Al5Mo (R-3c), jump of one host Al atom into a neighboring Al vacancy, 2.79 Å jump with fractional vector -0.66, -0.34, 0, from the 18e Al site to an equivalent one
functional: LAK + a wind-force scattering model
remark: the same calculation in r2SCAN missed its lab check; its sign is often wrong in transition metals
wind effective charge–resistivity product K for current along the hop direction (negative if the atom is pushed with the electrons): -29 μΩ·cm

Al2 Ti1 (No. 65), exchange of a host Al atom with a neighboring Al vacancy, Al(4j) → equivalent Al site, jump distance 2.71 Å, fractional displacement (0.5, -0.15, 0), cell with a < b
functional: r2SCAN + a wind-force scattering model
remark: this method missed its lab check; the scattering model may not suit this case; its sign is often wrong in transition metals
wind effective charge–resistivity product K for current along the hop direction (negative if the atom is pushed with the electrons): 32 μΩ·cm
electromigration wind-force coefficient K, Z*_wind × ρ, with j ∥ a (negative = force in the direction of electron flow): 77 μΩ·cm
wind effective valence–resistivity product K for current parallel to b (negative for momentum transfer that pushes the atom along the electron flow): -18 μΩ·cm

Ni2 Si1 (No. 62), exchange of a host Ni atom with a neighboring Ni vacancy, Ni(4c) → Ni(4c), d = 2.56 Å, jump vector (-0.13, 0, -0.35) in units of a, b, c, nearest neighbor Si at 2.32 Å from the initial site and 2.29 Å from the final site
functional: PBEsol + a wind-force scattering model
remark: the same calculation in r2SCAN missed its lab check; its sign is often wrong in transition metals
wind effective charge–resistivity product K for current along the hop direction (negative if the atom is pushed with the electrons): -230 μΩ·cm

Mo3 Si1 (No. 223), exchange of a host Si atom with a neighboring Si vacancy, jump vector (0.5, 0.5, 0.5) in fractional coordinates, jump length 4.23 Å
functional: RPBE + a wind-force scattering model
remark: the same calculation in r2SCAN missed its lab check; the scattering model may not suit this case; its sign is often wrong in transition metals
wind effective charge–resistivity product K for current along the hop direction (negative if the atom is pushed with the electrons): 108 μΩ·cm

RhSi (P213), jump of one host Si atom into a neighboring Si vacancy, 2.9 Å jump with fractional vector 0.18, 0.32, 0.5
functional: RPBE + a wind-force scattering model
remark: the same calculation in r2SCAN missed its lab check; the scattering model may not suit this case; may be far off, as the crystal has few carriers; its sign is often wrong in transition metals
wind effective charge–resistivity product K for current along the hop direction (negative if the atom is pushed with the electrons): 67 μΩ·cm

Al1 Ir1 (No. 221), exchange of a host Ir atom with a neighboring Ir vacancy, jump vector (1, 0, 0) in fractional coordinates, jump length 2.99 Å
functional: PBEsol + a wind-force scattering model
remark: the same calculation in r2SCAN missed its lab check; the calculated sign isn't robust; its sign is often wrong in transition metals
wind effective charge–resistivity product K for current along the hop direction (negative if the atom is pushed with the electrons): -33 μΩ·cm

Ru2 Si1 (No. 62), exchange of a host Ru atom with a neighboring Ru vacancy, Ru(4c) → Ru(4c), d = 2.76 Å, jump vector (-0.18, -0.5, -0.22) in units of a, b, c, nearest neighbor Si at 2.45 Å from the initial site and 2.44 Å from the final site
functional: LAK + a wind-force scattering model
remark: the same calculation in r2SCAN missed its lab check; its sign is often wrong in transition metals
wind effective charge–resistivity product K for current along the hop direction (negative if the atom is pushed with the electrons): 34 μΩ·cm

Os1 Si1 (No. 221), exchange of a host Os atom with a neighboring Os vacancy, jump vector (1, 0, 0) in fractional coordinates, jump length 2.94 Å
functional: RPBE + a wind-force scattering model
remark: the same calculation in r2SCAN missed its lab check; the scattering model may not suit this case; its sign is often wrong in transition metals
wind effective charge–resistivity product K for current along the hop direction (negative if the atom is pushed with the electrons): -595 μΩ·cm

Al1 Zr1 (No. 63), exchange of a host Al atom with a neighboring Al vacancy, jump vector (0, -0.14, 0.5) in fractional coordinates, jump length 2.64 Å
functional: r2SCAN + a wind-force scattering model
remark: this method missed its lab check; not relaxed in its magnetic state; its sign is often wrong in transition metals
wind effective charge–resistivity product K for current along the hop direction (negative if the atom is pushed with the electrons): -147 μΩ·cm
wind effective valence–resistivity product K for current parallel to b (negative for momentum transfer that pushes the atom along the electron flow): -92 μΩ·cm
K (= ρ·Z_wind, j ∥ c, negative along the electron flow): -176 μΩ·cm

Ag (No. 225), Ir solute–vacancy exchange jump into a neighboring Ag site, jump vector (0, 0.5, 0.5) in fractional coordinates, jump length 2.9 Å
functional: PBEsol + a wind-force scattering model
remark: the same calculation in r2SCAN missed its lab check
wind effective charge–resistivity product K for current along the hop direction (negative if the atom is pushed with the electrons): -513 μΩ·cm

Al (No. 225), Nb solute–vacancy exchange jump into a neighboring Al site, jump vector (0, 0.5, 0.5) in fractional coordinates, jump length 2.83 Å
functional: LAK + a wind-force scattering model
remark: the same calculation in r2SCAN missed its lab check
wind effective charge–resistivity product K for current along the hop direction (negative if the atom is pushed with the electrons): -1215 μΩ·cm

Si2 Ti1 (No. 63), exchange of a host Si atom with a neighboring Si vacancy, diffusion step of 3.15 Å between Si sites, from 4c (closest atom Si, 2.38 Å away) to 4c (closest atom Si, 2.51 Å away), displacement 0, -0.19, 0.5 in lattice coordinates
functional: RPBE + a wind-force scattering model
remark: the same calculation in r2SCAN missed its lab check; the scattering model may not suit this case; the calculated sign isn't robust; its sign is often wrong in transition metals
wind effective charge–resistivity product K for current along the hop direction (negative if the atom is pushed with the electrons): -1 μΩ·cm

Cu (Fm-3m), jump of one solute Nb atom into a neighboring Cu vacancy, 2.53 Å jump with fractional vector 0, 0.5, 0.5
functional: PBEsol + a wind-force scattering model
remark: the same calculation in r2SCAN missed its lab check; may depend on the cell's size
wind effective charge–resistivity product K for current along the hop direction (negative if the atom is pushed with the electrons): -664 μΩ·cm

Al3Zr (Pm-3m), jump of one host Zr atom into a neighboring Zr vacancy, 4.09 Å jump with fractional vector 1, 0, 0
functional: PBEsol + a wind-force scattering model
remark: the same calculation in r2SCAN missed its lab check; may depend on the cell's size; another atom leaves its site on the way; its sign is often wrong in transition metals
wind effective charge–resistivity product K for current along the hop direction (negative if the atom is pushed with the electrons): -464 μΩ·cm

Nb (No. 229), Ta solute–vacancy exchange jump into a neighboring Nb site, jump vector (0.5, 0.5, 0.5) in fractional coordinates, jump length 2.86 Å
functional: PBEsol + a wind-force scattering model
remark: the same calculation in r2SCAN missed its lab check; its sign is often wrong in transition metals
wind effective charge–resistivity product K for current along the hop direction (negative if the atom is pushed with the electrons): 94 μΩ·cm

Al1 Pd1 (No. 198), exchange of a host Pd atom with a neighboring Pd vacancy, jump vector (0.2, -0.3, 0.5) in fractional coordinates, jump length 3 Å
functional: PBEsol + a wind-force scattering model
remark: the same calculation in r2SCAN missed its lab check; its sign is often wrong in transition metals
wind effective charge–resistivity product K for current along the hop direction (negative if the atom is pushed with the electrons): -267 μΩ·cm

Si1 Zr2 (No. 140), exchange of a host Zr atom with a neighboring Zr vacancy, jump vector (0.18, -0.5, 0) in fractional coordinates, jump length 3.53 Å
functional: RPBE + a wind-force scattering model
remark: the same calculation in r2SCAN missed its lab check; not relaxed in its magnetic state; its sign is often wrong in transition metals
wind effective charge–resistivity product K for current along the hop direction (negative if the atom is pushed with the electrons): -77 μΩ·cm

Ru (No. 194), Ta solute–vacancy exchange jump into a neighboring Ru site, jump vector (0.33, 0.67, 0.5) in fractional coordinates, jump length 2.64 Å
functional: LAK + a wind-force scattering model
remark: the same calculation in r2SCAN missed its lab check; its sign is often wrong in transition metals
wind effective charge–resistivity product K for current along the hop direction (negative if the atom is pushed with the electrons): 129 μΩ·cm

Al1 Cu3 (No. 59), exchange of a host Cu atom with a neighboring Cu vacancy, Cu(4e) → equivalent site, d = 2.56 Å, Δx/a = 0, Δy/b = 0.5, Δz/c = 0, lattice parameters a < b
functional: r2SCAN + a wind-force scattering model
remark: this method missed its lab check
wind effective charge–resistivity product K for current along the hop direction (negative if the atom is pushed with the electrons): -124 μΩ·cm

Pt1 Si1 (No. 62), exchange of a host Si atom with a neighboring Si vacancy, jump vector (0, -1, 0) in fractional coordinates, jump length 3.61 Å
functional: PBEsol + a wind-force scattering model
remark: the same calculation in r2SCAN missed its lab check; the crystal distorts easily, so it may depend on the cell; its sign is often wrong in transition metals
wind effective charge–resistivity product K for current along the hop direction (negative if the atom is pushed with the electrons): -137 μΩ·cm

Al3 Pt2 (No. 164), exchange of a host Al atom with a neighboring Al vacancy, 3.04 Å hop of Al from Wyckoff position 1a to Wyckoff position 2d, jump vector (0.33, 0.67, -0.35) in fractional coordinates
functional: RPBE + a wind-force scattering model
remark: the same calculation in r2SCAN missed its lab check; its sign is often wrong in transition metals
wind effective charge–resistivity product K for current along the hop direction (negative if the atom is pushed with the electrons): -44 μΩ·cm

Al1 Re2 (No. 139), exchange of a host Re atom with a neighboring Re vacancy, jump vector (-0.5, 0.5, -0.16) in fractional coordinates, jump length 2.62 Å
functional: PBEsol + a wind-force scattering model
remark: the same calculation in r2SCAN missed its lab check; not relaxed in its magnetic state; its sign is often wrong in transition metals
wind effective charge–resistivity product K for current along the hop direction (negative if the atom is pushed with the electrons): -279 μΩ·cm

Ir1 Si1 (No. 62), exchange of a host Ir atom with a neighboring Ir vacancy, jump vector (0, -0.5, -0.41) in fractional coordinates, jump length 3.04 Å
functional: RPBE + a wind-force scattering model
remark: the same calculation in r2SCAN missed its lab check; the crystal distorts easily, so it may depend on the cell; may depend on the cell's size; its sign is often wrong in transition metals
wind effective charge–resistivity product K for current along the hop direction (negative if the atom is pushed with the electrons): 193 μΩ·cm

Al3 Ru2 (No. 139), exchange of a host Ru atom with a neighboring Ru vacancy, jump vector (0, 0, -0.21) in fractional coordinates, jump length 3.02 Å
functional: LAK + a wind-force scattering model
remark: the same calculation in r2SCAN missed its lab check; its sign is often wrong in transition metals
wind effective charge–resistivity product K for current along the hop direction (negative if the atom is pushed with the electrons): -376 μΩ·cm